DFT results

Ga6SbIO14F2 (C2/m, No. 12) / r2SCAN / net magnetization 0.0 μ_B/atom
(20-21) GdO surface (P63/mmc, No. 194) / r2SCAN+rVV10 / E_surf 1.4 J m⁻²
Li6MgO4 (Fd-3m) / r2SCAN / cell volume per atom 9 Å³/atom
Ti4Ni2Pt3 (Cmmm, No. 65) / r2SCAN / cell volume per atom 14 Å³/atom
Cr3Nb9S16 (P-6) / r2SCAN / cell volume per atom 19 Å³/atom
(100) Cr2TiO8 surface (P213, No. 198) / HSE06, as a correction to r2SCAN+rVV10 / ionization energy of the lowest-energy surface (HSE06) 9.92 eV / depth of the HSE06 conduction band minimum below the vacuum level 6.72 eV
MgSiB3 (P-3m1, No. 164) / a learned potential, on a structure that the potential relaxed and DFT didn't / mean atomic volume of the structure optimised with a machine-learned potential and not with DFT 11.61 Å³/atom / ΔE_f with both energy and relaxation from an ML potential instead of DFT 0.007 eV atom⁻¹ / MLIP energy above competing phases (MLIP-relaxed structure, no DFT relaxation) 149 meV per atom
Na4Sb2O5 (Cm, No. 8) / PBEsol / cell volume per atom 15 Å³/atom